Simulation summary

[DFT (r2SCAN)] La6Rh5 in P-31c: shear modulus = 20 GPa, Young's modulus = 55 GPa
[DFT (r2SCAN)] RbS₆Sc₄ in #10: shear modulus = 26 GPa, Young's modulus = 65 GPa
[DFT (r2SCAN)] BaS₄W in #14: shear modulus = 7 GPa, Young's modulus = 19 GPa
[DFT (r2SCAN)] Mo₃₅N₁₉Ta in #8: shear modulus = 149 GPa, Young's modulus = 388 GPa
[DFT (r2SCAN)] Mg₁₄SnZn in #187: shear modulus = 20 GPa, Young's modulus = 52 GPa
[DFT (r2SCAN)] As₅Ni₂Rh₂ in #187: shear modulus = 45 GPa, Young's modulus = 123 GPa
[r2SCAN+U] Na₂Ni₇O₁₄ in #2: shear modulus = 36 GPa, Young's modulus = 93 GPa
[DFT (r2SCAN)] Ge₂ScTiY₂ in #49: shear modulus = 57 GPa, Young's modulus = 139 GPa
[DFT (PBEsol)] CsNbO₆Te in #74: shear modulus = 86 GPa, Young's modulus = 208 GPa
[DFT (r2SCAN)] O₅TeZr in #14: shear modulus = 66 GPa, Young's modulus = 167 GPa
[DFT (r2SCAN)] LiAu3 in Pm-3m: shear modulus = 24 GPa, Young's modulus = 66 GPa
[DFT (r2SCAN)] Fe2Ge in P-3m1: shear modulus = 51 GPa, Young's modulus = 135 GPa
[DFT (r2SCAN)] orthorhombic CoTe2 in Pnnm: shear modulus = 45 GPa, Young's modulus = 113 GPa
[DFT (r2SCAN)] MnAl30GeO48 in P1: shear modulus = 156 GPa, Young's modulus = 387 GPa
[DFT (r2SCAN)] Mo2OsIrN in Pmma: shear modulus = 206 GPa, Young's modulus = 519 GPa
[DFT (r2SCAN)] GeISbTe₂ in #166: shear modulus = 12 GPa, Young's modulus = 29 GPa